ReSi5N8 [P1], far pair | HSE06 hybrid DFT (remark: doubtful: the reference from which the result counts may be unsound) | E_int of the pair (< 0 for attraction) 0.402 eV
YZr₅Ti₆Ir₆ [No. 2], widely separated impurity pair | r2SCAN meta-GGA (remark: doubtful: the cell, or its vacuum, may be too small for this result) | E_int of the pair (< 0 for attraction) 0.005 eV
ZrMo₃S₇Cl [No. 1], pair in the close arrangement | HSE06+D3(BJ) (remark: doubtful: it includes the strain energy of another functional's geometry) | E_int of the pair (< 0 for attraction) 0.382 eV
Y9AgPd5Cu3 [Cm], far pair | PET-OMAD-S (machine-learned potential) (remark: doubtful: the cells may differ in a second way, such as a distortion that only some of them made, so their differences needn't come from the stated change) | E_int of the pair (< 0 for attraction) 0.071 eV
Ga7NiSb8 [P-4m2], far pair | PET-OMat-S+D3(BJ) (machine-learned potential) | E_int of the pair (< 0 for attraction) 0.060 eV
Nb₂PtRh₅ [No. 42], pair in the close arrangement | AM05 (remark: doubtful: it includes the strain energy of another functional's geometry) | E_int of the pair (< 0 for attraction) 0.085 eV
TiSn3SAsSe6 [Pm], middle pair | DFT-LDA (remark: doubtful: it includes the strain energy of another functional's geometry) | E_int of the pair (< 0 for attraction) -0.514 eV
Mg7CdGe4O16 [P2/m], far pair | r2SCAN+SOC (remark: doubtful: it includes the strain energy of another functional's geometry) | E_int of the pair (< 0 for attraction) 0.057 eV